r2SCAN gives a neutral missing Se atom (v_Se) (next to 3 K, 1 Sr and 2 Th) in monoclinic K₂SrThSe₄ [P2/m] (32-atom cell, from the pure elements) a defect formation enthalpy ΔH_f of 5.1 eV.

TM gives a neutral missing Ge atom (v_Ge) (next to 2 Ge and 2 Si) in monoclinic Ge₃Si₈C [Cm] (36-atom cell, from the pure elements) (remark: doubtful: it includes the strain energy of another functional's geometry) a defect formation enthalpy ΔH_f of 1.6 eV.